{"formula": "K3Er2IrS6 (131) surface", "sg": "C2/m", "xc": "DFT (r2SCAN)", "surface energy per unit area [J m-2]": 0.46}